Task: estimate the LDA result for MgCd3S2Se2 [Fmm2] (remark: doubtful: it includes the strain energy of another functional's geometry).
Answer: ΔHf -0.78 eV per atom

Q: What does r2SCAN give for ordered TaW0.5Mo0.5 [Fm-3m]?
A: The V/N is 16.7 Å3/atom.

Q: What does PBEsol give for ordered Mg0.4Cd0.2Zn0.4S [I-4m2]?
A: The calculated Eg (direct) is 2.186 eV.

Q: What does SevenNet-l3i5+D3(BJ) (machine-learned potential) give for LiZnNO4 [I-4]?
A: The lowest zone-centre optic mode frequency (negative when imaginary) is 128.6 1/cm.

Task: estimate the HISS result for MoRh [P4/mmm].
Answer: lowest zone-centre optic mode frequency (negative when imaginary) 159.2 1/cm

Q: What does PET-MAD-S 1.6 (machine-learned potential) give for ZnAuHf4N2 [P-6m2]?
A: The Voigt–Reuss–Hill shear modulus is 81.23 GPa, the aggregate Young's modulus Y (VRH) is 206.0 GPa, the elastic stiffness constant C11 is 269.6 GPa, the elastic stiffness constant C12 is 79.69 GPa, the elastic stiffness constant C13 is 100.3 GPa and the elastic stiffness constant C33 is 233.2 GPa.

Task: estimate the PBEsol result for AlB2N3 [P3m1] (at 2.5 GPa) (remark: doubtful: two programs disagree under PBEsol).
Answer: κL along the c axis at 300 K 97.93 W/mK

Q: What does SevenNet-0 (machine-learned potential) give for Ir6Pb5Ge [R32]?
A: The Voigt–Reuss–Hill shear modulus is 20.48 GPa, the aggregate Young's modulus Y (VRH) is 58.05 GPa, the highest zone-center phonon frequency of the computed cell is 217.0 1/cm, the excess enthalpy over a mechanical mixture of P63/mmc IrPb and P63/mmc IrGe is 7.549 meV atom⁻¹, the νH is 0.417 and the vL (polycrystal) is 3.096 km s⁻¹.

Task: estimate the LDA+SOC result for Rh2Re [Immm].
Answer: V/N 13.6 Å3/atom

Task: estimate the HSE06 result for Zn2HgCd3Te6 [Cm].
Answer: calculated VBM–CBM gap 1.31 eV

Q: What does r2SCAN give for Pt2Mn3 [P4/mmm] (-2% uniaxial strain along [100]) (remark: not the ground state; doubtful)?
A: The lowest zone-centre optic mode frequency (negative when imaginary) is 50.44 1/cm.

Q: What does PBEsol give for Pt2B [P63/mmc]?
A: The calculated VBM–CBM gap is 0.00 eV.

Q: What does HSE06+D3(BJ) give for As [P-3m1]?
A: The mean density of states in a window of roughly ±0.4 eV centred on EF is 0.125 states/eV per atom and the highest zone-center phonon frequency of the computed cell is 308.4 1/cm.

Q: What does PBEsol give for PdNb4 [Fmmm]?
A: The mean density of states in a window of roughly ±0.2 eV centred on EF is 1.001 states/eV per atom.

Q: What does r2SCAN give for Al2Ga2In3As7 [R3m]?
A: The calculated Eg (direct) is 0.598 eV.

Q: What does r2SCAN give for ordered Ge0.75Si0.25 [P3m1]?
A: The V/N is 22.1 Å3/atom.

Task: estimate the HSE06 result for PdV2CaO8 [P-3] (on the lattice of BaV2PdO8).
Answer: calculated VBM–CBM gap 3.38 eV

Task: estimate the AM05 result for ThAg2Rb2O4 [C2/m].
Answer: direction-averaged hole mass mh (harmonic mean) 1.793 m0

Task: estimate the r²SCAN+D3(BJ)-ATM result for ZnZr2La [P4/mmm].
Answer: ΔHf -0.04 eV per atom

Q: What does PBEsol give for PbHf2Ca3O9 [P-3m1]?
A: The V/N is 14.1 Å3/atom.

Task: estimate the LDA+U result for YMgZnAl [F-43m] (at 1.5 GPa).
Answer: calculated VBM–CBM gap 0.00 eV

Task: estimate the HSE06 result for Cu2ZnSnS4 [I-4].
Answer: calculated VBM–CBM gap 1.43 eV

Q: What does PET-OMat-S+D3(BJ) (machine-learned potential) give for HfPb2GeO8 [Imm2] (remark: without LO-TO splitting)?
A: The ω_max(Γ) is 722 1/cm.

Q: What does N12 give for CdAl2GeN4 [I-42m]?
A: The V/N is 11.4 Å3/atom.

Task: estimate the r2SCAN result for Nb2TiCN2 [Amm2].
Answer: V/N 10.7 Å3/atom

Q: What does PBEsol give for CoRuMgSi [F-43m] (on the lattice of MgRuRhSi)?
A: The net magnetic moment μ is 0.00 Bohr magnetons per atom.

Q: What does CAM-B3LYP+SOC give for Lu2YF3Br6 [C2/m] (+0.5% uniaxial strain along [001])?
A: The calculated Eg (direct) is 8.075 eV.

Task: estimate the optB88-vdW result for WSTe [Cm].
Answer: V/N 22.5 Å3/atom

Q: What does r2SCAN give for Al2Ga2La [Fmmm]?
A: The mean density of states in a window of roughly ±0.4 eV centred on EF is 0.425 states/eV per atom.

Task: estimate the r2SCAN result for Mg6SeO5 [P31m].
Answer: ΔHf -2.61 eV per atom

Q: What does HSE06 give for Y2AuZn [P4/mmm]?
A: The mean density of states in a window of roughly ±0.2 eV centred on EF is 0.482 states/eV per atom, the avg. Fermi velocity vF is 5.128 10⁵ m/s, the Voigt–Reuss–Hill shear modulus is 41.59 GPa, the aggregate Young's modulus Y (VRH) is 105.0 GPa, the elastic stiffness constant C11 is 120.9 GPa and the elastic stiffness constant C12 is 55.59 GPa.

Q: What does MS0 give for CuLuO2 [R-3m] (-1% biaxial strain in the (10-10) plane)?
A: The V/N is 14.4 Å3/atom.